DFT results

Within rVV10, Hf substituting for Sb in hexagonal Ge2Sb2Te5 [P-3m1] (1 in 8) is found to have a ΔE_sub of -1.11 eV.